DFT results

| formula | theory | remark | internal Ru-H bond length of the adsorbate [angstrom] |
|---|---|---|---|
| Ru(c-CH2CHCHCHCHCH)(CO)3 adsorbate on the (10-11) facet of Ru | rev-vdW-DF2 | an adsorbate's ring lies on the surface, and has nearly left its metal; some starts fell apart, so it may be short-lived | 1.91 |